Computed values

| compound | space group | system | method | result |
|---|---|---|---|---|
| orthorhombic CrFePt6 | Pmma, orthorhombic | SL with (m, n) = (2, 2) | DFT (PBEsol) | crystal density 18.44 g/cm3; average distance from each atom to its closest neighbor 2.721 Å; a-axis lattice constant 5.456 Å; lattice constant b 3.861 Å; cell length c 10.93 Å; mean Cr–neighbor distance (12 nearest neighbors) 2.734 Å |
| tetragonal CdPbAs2 | I-42d, tetragonal | - | r2SCAN meta-GGA | crystal density 6.494 g/cm3; average distance from each atom to its closest neighbor 2.676 Å; a-axis lattice constant 6.221 Å; cell length c 12.41 Å; mean As–neighbor distance (4 nearest neighbors) 2.692 Å |
| trigonal KNaCu2TeSe | P3m1, trigonal | SL with (m, n) = (1, 1) | DFT (PBEsol) | crystal density 4.630 g/cm3; average distance from each atom to its closest neighbor 2.723 Å; a-axis lattice constant 4.258 Å; cell length c 9.040 Å; mean Te–neighbor distance (3 nearest neighbors) 2.460 Å; mean Se–neighbor distance (3 nearest neighbors) 2.459 Å |
| Ag4PtAu | P-3m1 | 4 + 4 superlattice | r2SCAN meta-GGA | crystal density 13.53 g/cm3; average distance from each atom to its closest neighbor 2.860 Å; a-axis lattice constant 2.860 Å; cell length c 57.07 Å; mean Au–neighbor distance (12 nearest neighbors) 2.897 Å; mean Pt–neighbor distance (12 nearest neighbors) 2.863 Å |
| MoWN2 | P-6m2 | 2 + 2 superlattice | r2SCAN meta-GGA | crystal density 12.52 g/cm3; average distance from each atom to its closest neighbor 2.164 Å; a-axis lattice constant 2.865 Å; cell length c 11.49 Å; mean W–neighbor distance (6 nearest neighbors) 2.171 Å; mean Mo–neighbor distance (6 nearest neighbors) 2.211 Å |
| orthorhombic ZrTaV4 | Pmma, orthorhombic | SL with (m, n) = (2, 2) | DFT (PBEsol) | crystal density 8.634 g/cm3; average distance from each atom to its closest neighbor 2.623 Å; a-axis lattice constant 5.020 Å; lattice constant b 5.078 Å; cell length c 7.181 Å; mean Ta–neighbor distance (16 nearest neighbors) 2.975 Å |
| AgAuCu4 | Amm2 | 1 + 1 superlattice | r2SCAN meta-GGA | crystal density 11.44 g/cm3; average distance from each atom to its closest neighbor 2.594 Å; a-axis lattice constant 3.844 Å; lattice constant b 3.660 Å; cell length c 11.54 Å; mean Au–neighbor distance (12 nearest neighbors) 2.694 Å |
| tetragonal Ti4CdAu | P4/mmm, tetragonal | SL with (m, n) = (1, 1) | r2SCAN meta-GGA | crystal density 7.868 g/cm3; average distance from each atom to its closest neighbor 2.840 Å; a-axis lattice constant 2.903 Å; cell length c 12.54 Å; mean Au–neighbor distance (12 nearest neighbors) 2.879 Å; mean Cd–neighbor distance (12 nearest neighbors) 3.043 Å |